First-principles data

- As4In8NSb3 [R3m, no. 160]: PET-OMat-S (machine-learned potential) elastic stiffness coefficient c44 17.36 GPa, Poisson's ratio νH in the Hill approximation 0.357, HV (empirical estimate) 2.089 GPa, longitudinal sound velocity vl (polycrystalline) 3.380 km/s, polycrystalline transverse sound velocity 1.594 km/s, Debye temperature ΘD from the average sound velocity 171.0 K
- lead cadmium telluride PbCdTe2 [Amm2, no. 38]: r2SCAN+rVV10 formation energy per atom -0.32 eV/atom
- Fe-Co-Pt compound Fe5CoPt6 [Immm, no. 71]: GAM net spin moment 1.69 μB per atom
- FeB2 [P6/mmm]: PET-OMat-S (machine-learned potential) elastic stiffness coefficient c44 66.14 GPa, Poisson's ratio νH in the Hill approximation 0.282, longitudinal sound velocity vl (polycrystalline) 7.538 km/s, polycrystalline transverse sound velocity 4.155 km/s, Debye temperature ΘD from the average sound velocity 711.1 K
- CaFeOTe [P21/m]: r2SCAN largest local magnetic moment (spin contribution) 3.412 μ_B
- indium gallium aluminum antimonide InGa3Al3Sb7 [R3m, no. 160]: r2SCAN formation energy per atom -0.23 eV/atom
- O1-NiO2 [P-3m1], +3% uniaxial strain along [0001], other dimensions held: DD-r2SCANH theoretical lowest direct band-gap energy E_dir 2.656 eV
- ordered CdS0.2Se0.2Te0.6 [Cm, no. 8], under biaxial strain of +1.5% in the (001) plane: PET-OMat-S (machine-learned potential) V/N 33.1 Å³ per atom
- Nb (niobium) [Im-3m, no. 229], (110) biaxial strain, ε∥ = +1.6%, ε⊥ = 0: HISS+SOC theoretical energy band gap 0.00 eV; vs experimental value: unstrained Nb (Im-3m): band gap 0 eV (a metal, no gap)
- MgMn4Ga3 [R-3m]: r2SCAN formation energy per atom -0.14 eV/atom
- platinum telluride Pt2Te3 [R-3m, no. 166]: r2SCAN+D3(BJ) a 4.011 Å, c-axis lattice parameter 51.23 Å, mass density 10.79 g/cm^3, mean distance to the closest neighbouring atom 2.657 Å; vs experimental value: a = 4.003, c = 50.89 Å (rhombohedral, hexagonal axes)
- Fe-Co-Ga compound Fe4CoGa2 [R-3m, no. 166]: r2SCAN net spin moment 1.52 μB per atom
- Ni-Cu-Al compound NiCuAl2 [P4/mmm, no. 123]: PBEsol lowest optical phonon frequency at Γ (imaginary shown as negative) 152.0 cm-1
- Zr-Os-Co compound Zr2OsCo [R-3m, no. 166]: HSE06 (remark: not the ground state) D(E) averaged from about 0.4 eV below to about 0.4 eV above EF 0.401 states/eV per atom, largest local magnetic moment (spin contribution) 1.877 μ_B
- Y-Zn-Pb compound YZnPb [P63/mmc, no. 194]: HSE06 theoretical energy band gap 0.00 eV
- C5Nb2Si2Zr [P3m1, no. 156], P3m1 configuration, 10% heteroatomic pairs: PET-OMat-S (machine-learned potential) V/N 13.3 Å³ per atom
- L10 GaMn [P4/mmm, no. 123], under uniaxial strain of +2% in the [110] direction: PET-OMat-S (machine-learned potential) (remark: not the ground state; doubtful: it relaxed to a cell whose proportions differ from the given one's by over 8%) V/N 13.6 Å³ per atom
- CaMg2P2 [I4/mmm]: HSE06 (remark: doubtful) CBM effective mass 0.34 m0
- Ti-Fe-Ni compound Ti5Fe4Ni [P4/mmm, no. 123]: r2SCAN+rVV10 D(E) averaged from about 0.2 eV below to about 0.2 eV above EF 0.661 states/eV per atom
- Hf3GeO [Cmcm], -2.4% uniaxial strain along [100]: PBEsol (remark: doubtful: the k-mesh, or the interpolation on it, may be too coarse) D(E) averaged from about 0.2 eV below to about 0.2 eV above EF 0.322 states/eV per atom
- Ruddlesden-Popper barium orthostannate [I4/mmm, no. 139]: TASK median photon energy of the optical transitions 10.64 eV
- Cr-Pd-Ag compound CrPd2Ag [P4/mmm, no. 123], at a pressure of 16 GPa: WC net spin moment 0.82 μB per atom
- Ga3Al5P7As [R3m], +1.5% biaxial strain in the (0001) plane: r2SCAN V/N 21.2 Å³ per atom
- ordered SrSe0.4S0.4Te0.2 [Immm, no. 71]: PET-OMat-S (machine-learned potential) modulus of rigidity (Hill average) 26.55 GPa, VRH Young's modulus 65.34 GPa, Poisson's ratio νH in the Hill approximation 0.231, longitudinal sound velocity vl (polycrystalline) 4.259 km/s, polycrystalline transverse sound velocity 2.520 km/s, Debye temperature ΘD from the average sound velocity 263.7 K